## zinc-blende GaAs in F-43m, Mg on Ga's site next to N on As's site, charge -1, C3v symmetry
PBEsol at r²SCAN's lattice results
average distance between the defect N and its 3 neighbouring Ga atoms in a supercell of 64 lattice sites sampled at a single k-point: 2.019 Å
defect bond length d_Mg-N from a single-k-point calculation in the 64-site supercell: 2.116 Å